Simulation summary

Q: What does DFT (PBE) give for TiMoGe2 in P-6m2?
A: The formation energy per atom is -0.2 eV per atom.

Q: What does PET-OMat-S (machine-learned potential) give for AuCu3-type ThSn3 in #221?
A: The formation energy per atom is -0.5 eV per atom.

Task: estimate the DFT (PBE) result for S1 Se1 Te2 Zn4 in #156 (1 + 1 superlattice).
Answer: formation energy per atom -0.6 eV per atom

Task: estimate the vdW-DF-cx result for cubic lanthanum titanium trioxide (remark: doubtful: it includes the strain energy of another functional's geometry).
Answer: formation energy per atom -3.4 eV per atom

Task: estimate the DFT (PBE) result for C1 N3 Zr4 in #12.
Answer: formation energy per atom -1.8 eV per atom

Task: estimate the rev-vdW-DF2 result for a sheet of GeBi2SeTe3.
Answer: formation energy per atom -0.2 eV per atom

Q: What does DFT (PBE) give for Ge1 Se4 Sn1 in #82?
A: The formation energy per atom is -0.3 eV per atom.

Task: estimate the DFT (PBE) result for a 2D sheet of MoSe2 (molybdenum diselenide) (remark: doubtful: it includes the strain energy of another functional's geometry).
Answer: formation energy per atom -0.6 eV per atom

Task: estimate the revPBE result for CoNiGe4 in P4/mmm (remark: doubtful: it includes the strain energy of another functional's geometry).
Answer: formation energy per atom -0.1 eV per atom

Task: estimate the PBE+D3(BJ) result for Hf2S2TeSe in P3m1 (3 + 3 superlattice).
Answer: formation energy per atom -1.4 eV per atom

Task: estimate the rVV10 result for Nb1 S3 Se2 Ta2 Te3 W1 in #156 (1 + 1 superlattice).
Answer: formation energy per atom -0.6 eV per atom

Task: estimate the PET-OMat-S (machine-learned potential) result for Hf1 N4 Pb2 Ti1 in #8 (1 + 1 superlattice).
Answer: formation energy per atom -0.7 eV per atom

Q: What does PBE+D3(BJ) give for Cd2 S1 Se1 in #156?
A: The formation energy per atom is -0.6 eV per atom.

Task: estimate the PET-MAD-S 1.6 (machine-learned potential) result for Pb2 S1 Se1 in #156.
Answer: formation energy per atom -0.6 eV per atom

Task: estimate the r²SCAN+rVV10 result for a 2D sheet of Se1 Te1 W1 (remark: doubtful: it includes the strain energy of another functional's geometry).
Answer: formation energy per atom -0.2 eV per atom

Task: estimate the PET-OMat-S (machine-learned potential) result for a sheet of GeSb2Te4 (remark: doubtful: it includes the strain energy of another functional's geometry).
Answer: formation energy per atom -0.1 eV per atom

Q: What does DFT (PBEsol) give for Cs1 O2 Rb1 in #59 (1 + 1 superlattice)?
A: The formation energy per atom is -1.1 eV per atom.

Task: estimate the DFT (LDA) result for TiMoSe2S2 in P-6m2 (2 + 2 superlattice) (remark: doubtful: it includes the strain energy of another functional's geometry).
Answer: formation energy per atom -1.0 eV per atom

Task: estimate the DFT (PBE) result for Co2 Ge1 Si1 in #31.
Answer: formation energy per atom -0.4 eV per atom

Q: What does DFT (r2SCAN) give for Al1 As1 Ga3 P2 Sb1 in #6 (2 + 2 superlattice)?
A: The formation energy per atom is -0.4 eV per atom.

Task: estimate the DFT (PBEsol) result for O4 Ti1 V1 in #30.
Answer: formation energy per atom -2.8 eV per atom

Task: estimate the MACE-MPA-0 (machine-learned potential) result for GaAlNAs in P3m1.
Answer: formation energy per atom -0.3 eV per atom

Q: What does MACE-MPA-0 (machine-learned potential) give for Co3 Ta1 in #139?
A: The formation energy per atom is -0.1 eV per atom.

Q: What does DFT (LDA) give for C2 Mo1 Ti2 W1 in #156 (2 + 2 superlattice)?
A: The formation energy per atom is -0.5 eV per atom.

Task: estimate the revPBE+D3(BJ) result for Ga1 In1 P1 Sb1 in #25 (remark: doubtful: it includes the strain energy of another functional's geometry).
Answer: formation energy per atom -0.1 eV per atom

Q: What does DFT (PBEsol) give for Al2 N1 P1 in #160 (remark: doubtful: it includes the strain energy of another functional's geometry)?
A: The formation energy per atom is -0.7 eV per atom.

Q: What does DFT (PBEsol) give for C2 Ru6 Sc1 Zr1 in #123 (2 + 2 superlattice) (remark: doubtful: it includes the strain energy of another functional's geometry)?
A: The formation energy per atom is -0.3 eV per atom.

Q: What does PET-OMat-S (machine-learned potential) give for Cr1 N2 Ti1 in #123?
A: The formation energy per atom is -1.1 eV per atom.

Task: estimate the PET-OMAD-S+D3(BJ) (machine-learned potential) result for CsCaBr3 (cesium calcium bromide) in #194.
Answer: formation energy per atom -2.2 eV per atom

Task: estimate the r²SCAN+rVV10 result for a 2D sheet of Bi1 Ge2 Sb1 Se5.
Answer: formation energy per atom -0.2 eV per atom

Task: estimate the PET-MAD-S 1.6 (machine-learned potential) result for Au1 Cu2 Pd1 Sn4 in #25 (2 + 2 superlattice).
Answer: formation energy per atom -0.1 eV per atom

Task: estimate the PW91 result for Co2 Ni2 Pd1 Pt1 in #156 (1 + 1 superlattice) (remark: doubtful: it includes the strain energy of another functional's geometry).
Answer: formation energy per atom 0.1 eV per atom